First-principles data

r²SCAN predicts that Mn2IrRu2PtAl2 in P-4m2 has a theoretical band gap of 0.00 eV.

r2SCAN+rVV10 gives C5N4 in R3c a median energy of the optical transitions of 8.557 eV.

HSE predicts that UB2C in R-3m (remark: doubtful) has a volume of 11.3 Å³ per atom.

HSE gives SrLi2K2P2 in R-3m (-1% biaxial strain parallel to (0001)) a theoretical band gap of 0.00 eV.